{"compound": "Cu(100) (clean surface)", "system": "surface Cu atom (bonded to H and 8 Cu, and to Si of the adsorbate; 0.1 Å above the adsorbate-free surface's top heavy atom; Cu-Cu 2.47 to 2.68 Å, Cu-adsorbate Si 2.38 Å; one of 2 alike) beside reacted SiH4 (split into SiH2 (on Cu) and 2 × H (on Cu)), θ = 0.99 nm⁻²", "method": "r2SCAN+rVV10", "remark": "other products may be lower", "d_Cu-H [Å]": 1.57}